H_i near the a-HfO<sub>2</sub>/1L-WS<sub>2</sub> interface, 0.4 Å on the monolayer WS<sub>2</sub> side of interface 1, bonded to 1 oxygen at charge +1 but to 1 hafnium at charge -1 | TASK (remark: one site in one model; a metastable level in HSE06; its depth differs with its charge; the same calculation in HSE06 missed its lab check) | transition level above valence band of monolayer WS2 (0/-1) 0.59 eV